Simulation summary

Compound & Theory & Remark & log10 k_f(200 °C) in s⁻¹ & log10 k_f(300 °C) in s⁻¹ & log10 k_f(400 °C) in s⁻¹ & Base-10 logarithm of the per-site reverse rate constant in s⁻¹ at 300 °C and unit coverages \\
\hline
MoO2I(a) → MoO2(a) + I(a) on the Mo(321) facet & harmonic transition-state theory on optB88-vdW//rev-vdW-DF2 & the same calculation in rev-vdW-DF2 missed its lab check on barriers & 10.8 & 11.1 & 11.2 & 3.1 \\
the reaction RhCl* → Rh* + Cl* on Al/Rh-terminated RhAl(110) & harmonic transition-state theory on optB88-vdW//rev-vdW-DF2 & the same calculation in rev-vdW-DF2 missed its lab check on barriers & 11.5 & 11.7 & 11.8 & 11.0 \\
CH2NH2(a) → CHNH2(a) + H(a) on the Ru(10-15) facet & harmonic transition-state theory on r2SCAN+rVV10//rev-vdW-DF2 & the same calculation in rev-vdW-DF2 missed its lab check on barriers & 7.4 & 8.3 & 9.0 & 6.8 \\
splitting of chemisorbed CH3C(CH)CH2 into adsorbed CH3C(C)CH2 and a hydrogen adatom on Al-terminated Al3Ta(110) & harmonic transition-state theory on optB88-vdW//rev-vdW-DF2 & the same calculation in rev-vdW-DF2 missed its lab check on barriers & 5.2 & 6.6 & 7.6 & 9.0 \\